the reaction Ir(acac)* + O* → Ir* + CH3C(O)2CHC(CH3)O* on Ir(100), acac: acetylacetonate; rev-vdW-DF2; iridium-carbon distance in the activated complex (bond being broken): 3.20 angstrom; d<sub>TS</sub>(C-O), forming bond: 2.22 angstrom; ν‡ (magnitude of the imaginary frequency, fixed slab): 146 cm^-1; net Bader charge on the adsorbate in the activated complex: -1.35 e; ZPE correction to the forward barrier: 0.02 eV